| Compound | Case | Functional | Remark | Result |
|---|---|---|---|---|
| wurtzite AlN with 41.7% Sc on the cation sublattice, the Sc atoms filling neighboring basal planes in turn | Al28Sc20N48 supercell, cell shape and volume relaxed to zero stress | r2SCAN+rVV10 | - | mean BEC of Sc perpendicular to c 3.17 e; average cc component of the Born effective charge tensor of Sc 2.86 e; mean BEC of Al perpendicular to c 2.60 e; average cc component of the Born effective charge tensor of Al 2.93 e; mean BEC of N perpendicular to c -2.84 e; average cc component of the Born effective charge tensor of N -2.90 e |
| HfO2:Sc (Pca2₁, 6.25% cation-site substitution, 1.56% of O sites vacant for charge balance) | (111) layer biaxially strained by 0%, one Hf30Sc2O63 quasirandom cell, no configurational averaging | r2SCAN+rVV10 | - | average dynamical charge of Sc, Born (transverse) 3.90 e; average dynamical charge of Hf, Born (transverse) 5.17 e; average dynamical charge of O, Born (transverse) -2.59 e |
| (Sc, P) co-doped monoclinic HfO2 (P21/c) with 9.38% Sc and 9.38% P on the cation sites | zero external stress, random alloy modelled by one Hf26Sc3P3O64 SQS | r2SCAN+rVV10 | - | average dynamical charge of Sc, Born (transverse) 3.89 e; average dynamical charge of Hf, Born (transverse) 5.08 e; average dynamical charge of P, Born (transverse) 4.50 e; average dynamical charge of O, Born (transverse) -2.46 e |
| cation–anion codoped Pca2₁ ZrO2 (Sc on 6.25% of cation sites, F on 3.12% of anion sites) | zero external stress, random alloy modelled by one Zr30Sc2O62F2 SQS | r2SCAN+rVV10 | - | average dynamical charge of Sc, Born (transverse) 3.99 e; average dynamical charge of Zr, Born (transverse) 5.35 e; average dynamical charge of O, Born (transverse) -2.67 e; average dynamical charge of F, Born (transverse) -1.54 e |
| Hf0.5Zr0.5O2:Sc (Pca2₁, 6.25% cation-site substitution, 1.56% of O sites vacant for charge balance) | (111) layer biaxially strained by 0%, one Hf15Zr15Sc2O63 quasirandom cell, no configurational averaging | r2SCAN+rVV10 | - | average dynamical charge of Sc, Born (transverse) 3.92 e; average dynamical charge of Hf, Born (transverse) 5.21 e; average dynamical charge of Zr, Born (transverse) 5.30 e; average dynamical charge of O, Born (transverse) -2.63 e |
| tetragonal (P42/nmc) ZrO2 with Sc on 3.12% of the cation sites and Nb on 3.12% of the cation sites | stress-free, one quasi-random Zr30ScNbO64 cell | r2SCAN+rVV10 | - | average dynamical charge of Sc, Born (transverse) 4.10 e; average dynamical charge of Zr, Born (transverse) 5.46 e; average dynamical charge of Nb, Born (transverse) 6.14 e; average dynamical charge of O, Born (transverse) -2.72 e |
| (Sc, Ta)-codoped t-HfO2 (P42/nmc) with dopants on 6.25% and 6.25% of cation sites, respectively | zero external stress, random alloy modelled by one Hf28Sc2Ta2O64 SQS | r2SCAN+rVV10 | the cell is held, and may deform if free | average dynamical charge of Sc, Born (transverse) 4.02 e; average dynamical charge of Hf, Born (transverse) 5.27 e; average dynamical charge of Ta, Born (transverse) 6.21 e; average dynamical charge of O, Born (transverse) -2.63 e |